formula & space group & case & theory & average volume per atom [Å³/atom] \\
\hline
monoclinic S4Te3Y4 & C2/m & - & PET-MAD-S 1.6 (machine-learned potential) & 28 \\
Ca2SrTi2O7 & I4/mmm & - & r2SCAN+D3(BJ) & 12 \\
tetragonal FeMn4 & I4/m & under an applied pressure of 4 GPa & HISS & 16 \\
orthorhombic Ge3PbTi8 & Imm2 & - & PET-MAD-S 1.6 (machine-learned potential) & 17 \\
tetragonal AlHfNaO4 & I-4 & - & r²SCAN & 16 \\
tetragonal AgPtTi2 & P4/mmm & - & PBEsol & 16 \\
CuPtAl2 & Pmmm & - & r2SCAN+SOC & 14 \\
monoclinic Lu4S3SeTe3 & C2 & - & PET-OMAD-S+D3(BJ) (machine-learned potential) & 24 \\
CuHg2InSe4 & I-4 & +1% biaxial strain in the (001) plane & SevenNet-0 (machine-learned potential) & 28 \\
In4Al3As2Bi5 & R3m & - & PET-OMat-S (machine-learned potential) & 34 \\
hexagonal MoN2Zn & P6_3mc & - & PBEsol & 10 \\
orthorhombic CdI4Na2 & Cmmm & - & PBEsol & 36 \\